| formula | case | method | remark | mean reaction energy, ΔE_rxn, per molecule [eV] | ΔE for re-adding the most weakly bound molecule to the layer [eV] |
|---|---|---|---|---|---|
| Cu(111) (clean surface) | full inhibitor layer of methoxytrimethylsilane (bound by SiMe3(OMe) → SiC4H11O* + ½ H2), A = 1.48 nm², θ = 2.7 molecules nm⁻² | RPBE//r²SCAN+rVV10 | r2SCAN+rVV10 missed its lab check on layers' densities and losses; the full layer is bonded otherwise than a lone molecule; the full layer is unfavourable at 200 °C and 100 Pa; this layer may not form | 1.79 | 2.04 |
| W(110) (clean surface) | full inhibitor layer of N,N-dimethylaniline (bound by PhNMe2 → C8H10N* + ½ H2), A = 1.48 nm², θ = 2.0 molecules nm⁻² | r²SCAN+rVV10 | this method missed its lab check on layers' densities and losses | -3.14 | -2.62 |
| OH-terminated amorphous HfO2 (6.7 OH nm⁻²) | full inhibitor layer of acetylacetone (enol) (bound by Hacac + OH* → C5H7O2* + H2O), A = 1.19 nm², θ = 3.3 molecules nm⁻² | r²SCAN+rVV10 | this method missed its lab check on layers' densities and losses; one patch of a glass that a learned potential made | -0.58 | -0.37 |
| amorphous SiO2 with 4.1 OH per nm² | full inhibitor layer of hexamethyldisilazane (bound by SiMe3(NHSiMe3) + H* → SiC3H9* + SiC3H11N), 1.45 nm² cell, 2.8 molecules per nm² | ωB97M-V//r²SCAN+rVV10 | r2SCAN+rVV10 missed its lab check on layers' densities and losses; one patch of a glass that a learned potential made; the slab has a lower form | -0.74 | -0.53 |
| clean TiN(100) | full inhibitor layer of 1,2,4-triazole (bound by triazole → C2H2N3* + ½ H2), A = 1.78 nm², θ = 5.6 molecules nm⁻² | optB88-vdW//r²SCAN+rVV10 | r2SCAN+rVV10 missed its lab check on layers' densities and losses | -1.83 | -1.48 |
| Ru(0001) (clean surface) | full inhibitor layer of benzoic acid (bound by PhCOOH → C7H5O2* + ½ H2), A = 1.57 nm², θ = 1.9 molecules nm⁻² | optB88-vdW//r²SCAN+rVV10 | r2SCAN+rVV10 missed its lab check on layers' densities and losses | -2.86 | -2.91 |
| OH-terminated amorphous Al2O3 (7.2 OH nm⁻²) | full inhibitor layer of bis(dimethylamino)dimethylsilane (bound by SiMe2(NMe2)2 + H* → SiC4H12N* + C2H7N), A = 1.11 nm², θ = 1.8 molecules nm⁻² | HSE06-D3(BJ)//r²SCAN+rVV10 | r2SCAN+rVV10 missed its lab check on layers' densities and losses; one patch of a glass that a learned potential made; the full layer is bonded otherwise than a lone molecule; the slab has a lower form | -1.39 | -1.39 |
| Mo(110) (clean surface) | full inhibitor layer of FC6H4NH2 (bound by FC6H4NH2 → C6H5NF* + ½ H2), A = 1.54 nm², θ = 2.6 molecules nm⁻² | RPBE//r²SCAN+rVV10 | r2SCAN+rVV10 missed its lab check on layers' densities and losses; the full layer is bonded otherwise than a lone molecule | -0.35 | 0.42 |
| NH2/NH-terminated amorphous Si3N4 (4.3 NH2/nm², 4.3 NH/nm²) | full inhibitor layer of CF3COOH (bound by CF3COOH + NH2* → C2O2F3* + NH3), A = 1.16 nm², θ = 3.4 molecules nm⁻² | ωB97M-V//r²SCAN+rVV10 | r2SCAN+rVV10 missed its lab check on layers' densities and losses; one patch of a glass that a learned potential made; the slab has a lower form | -0.68 | -0.43 |